Formula & Space group & System & Functional & Result \\
\hline
Zr6N & C2/m & C substituting for N, 1 in 4 & HSE & ΔE$_{sub}$ 2.1 eV \\
V$_{3}$N$_{2}$ & R-3c, rhombohedral & neutral point defect N$_\text{i}$, 40-atom cell & BEEF-vdW & near-Fermi-level density of states (DOS, window half-width ≈ 0.4 eV) 0.731 states/eV per atom \\
SrCa$_{2}$Pt & Pnma, orthorhombic & neutral point defect O$_\text{i}$, 32-atom cell, from the pure elements & GGA-PBEsol & E$_{form}$ -5.2 eV \\
PbHf$_{2}$ZrO$_{7}$ & P2$_{1}$/m, monoclinic & - & AM05 & calculated E$_{g}$ 3.1 eV \\